Within r²SCAN+rVV10, a W substitutional on Ge in Ge$_{4}$SSe$_{3}$ [P-1, triclinic] (ordered alloy, Wyckoff 2i, site coordination 1 S + 2 Se, d$_{avg}$ = 2.53 Å) is found to have a d$_{NN}$(W–Ge) at q = -2 of 2.47 Å and a tungsten displacement from the lattice site in the -2 charge state of 0.85 Å.